At the HSE06//r2SCAN+rVV10 level, the removal of one surface atom as NH3(g) on AlN(0001), with OH on three in four of the top Al atoms and H2O on the rest, after adsorbing 1.0 HCl per nm² (1.00 nm² cell) (remark: not checked against measurements; a rebuilt layer, which a real surface needn't reach; an upper bound; the polar slab has an unscreened field; the starting surface has a lower form) shows a removal energy of the most easily removed site found, with surface species providing any ligands of 0.91 eV. According to HSE06//r2SCAN+rVV10, the removal of one surface atom as GeCl(g) on Ge(110):H with one H on every top-layer Ge atom, after uptake of 0.7 HCl per nm² (1.36 nm² supercell) (remark: not checked against measurements; a rebuilt layer, which a real surface needn't reach; an upper bound) has a removal energy of the most easily removed site found, with surface species providing any ligands of 4.34 eV.